Task: estimate the r2SCAN molecular dynamics result for the recoil ejection of GeCl from the surface of Si0.5Ge0.5(100)-(2×1) with one H per dimer atom and 6.5 Cl per nm² substituted for H (7.012 eV recoil along the outward surface normal applied to GeCl as a unit, 2 Ge-Ge and 1 Ge-Si surface bonds, Ge 2.05 Å beneath the topmost atom, 1.22 nm² supercell, T = 0 K, single MD trajectory).
Answer: magnetisation integrated within the GeCl group's atomic spheres at t = 171.88 fs 0.00 μB and magnetisation integrated within the GeCl group's atomic spheres at t = 215.6 fs 0.29 μB